Calculated properties

monoclinic ordered BaTe0.25Se0.25S0.5 in P2/m was studied in r²SCAN+rVV10, where its square root of the a-axis mean-square displacement of Ba at 298 K equals 0.106 Å, its RMS atomic displacement (Ba, b axis, 298 K) equals 0.103 Å, its Ba c-axis RMS displacement at 298 K equals 0.106 Å, its square root of the a-axis mean-square displacement of Te at 298 K equals 0.104 Å, its RMS atomic displacement (Te, b axis, 298 K) equals 0.104 Å and its Te c-axis RMS displacement at 298 K equals 0.103 Å.

orthorhombic ScNbIr2Sb2 in Pmn2_1 was studied in r2SCAN meta-GGA, where its centre wavenumber of the strongest Raman band equals 212 cm-1, its percent area of the most intense Raman band equals 14, its Raman scattering efficiency of the most intense mode equals 1300 ×10⁻⁹ per cm per sr, its Raman efficiency summed over all modes equals 9500 ×10⁻⁹ per cm per sr and its average electronic permittivity ε_el equals 15.95.

triclinic Rb2KHgF6 in P-1 was studied in r2SCAN meta-GGA, where its ΔE_f equals -2.34 eV atom⁻¹.

Within r2SCAN meta-GGA, DyAl3(BO3)4 in R32 (at 600 K) is found to have a third-order anharmonic force in classically sampled thermal configurations as a percent of the harmonic force of 16, a percentage share of four-phonon interactions in the scattering of heat-conducting phonons of 11 and a Wigner coherence term as a percentage of total κ_L of 21.